compound & system & functional & remark & adsorption energy before reaction (negative if bound) [eV] & reaction energy (from the separated reactants to the separated products, at the best site found) [eV] \\
\hline
bare a-InGaZnO4 & etch step *Zn + *OH + HF(g) → *Zn-F + H2O(g) (HF turning OH into H2O, with its F going to Zn; once the site has reacted with 1 HF), simulation cell with a 1.16 nm² cross-section parallel to the surface & ωB97M-V//r2SCAN+rVV10 & not checked against measurements; one patch of a glass that a learned potential made & -0.18 & 0.26 \\